We ran r2SCAN ΔSCF on r2SCAN+rVV10 geometries on a surface In atom (bonded to 3 P, and to O of the adsorbate; 0.5 Å below the adsorbate-free surface's top heavy atom) beside intact adsorbed iPrOH on clean (110)-oriented InP surface (coverage 0.68 × 10¹⁴ cm⁻²) (remark: its lab check passed, but had no case like this) and found that its In 3d5/2 chemical shift referenced to the substrate's own In 3d5/2 line is 0.13 eV, its In 3d5/2 CLS in the initial-state approximation, relative to the substrate peak is -0.14 eV and its In 3d5/2 final-state shift vs. the substrate line is 0.27 eV.
When a surface In atom (bonded to 3 As, and to N of the adsorbate; 0.2 Å below the adsorbate-free surface's top heavy atom) beside the adsorbed product of the step SiMe3(NMe2) → SiMe3* + NMe2* on bare InAs(110) (coverage 0.64 per nm²) is calculated with PBEsol ΔSCF on r2SCAN+rVV10 geometries (remark: its lab check passed, but had no case like this; the product may have lower forms), the In 3d5/2 chemical shift referenced to the substrate's own In 3d5/2 line is -0.32 eV.
When an In atom (bonded to 3 C, and to O of the surface) of intact adsorbed InMe3 on amorphous Si2N2O with 1.7 NH2, 3.4 OH and 3.4 NH per nm² (coverage 0.85 per nm²) is calculated with HSE06 ΔSCF on r2SCAN+rVV10 geometries (remark: not checked against measurements; one small patch, and a learned potential made the glass; the surface is metastable, as it has a lower form), the In 3d5/2 core-level shift vs. In bonded to 3 C in gas-phase TMIn is -1.65 eV.
When an In atom (in C2H6In; bonded to 2 C, and to 2 F of the surface) of reacted InMe3 (split into C2H6In (on Al and F) and CH3 (on Al)) on (0001)-oriented AlN with three-quarters of a monolayer of fluorine atoms, referenced to the topmost aluminum layer (coverage 1.00 × 10¹⁴ cm⁻²) is calculated with PBEsol ΔSCF on r2SCAN+rVV10 geometries (remark: not checked against measurements; the slab has an unscreened polarization field; other products may be lower), the In 3d5/2 core-level shift vs. In bonded to 3 C in gas-phase TMIn is 1.28 eV.